DFT results

lithium in place of an zirconium atom in amorphous Ni₅₀Zr₅₀, site-averaged by RPBE on r2SCAN geometries (remark: the same calculation in r2SCAN missed its lab check; a learned potential made the glass; only 1 site gave a value; sites were chosen for an easy hop of the host's atom) -> activation energy of the vacancy hop relative to Zr's own (barrier difference less binding) 0.07 eV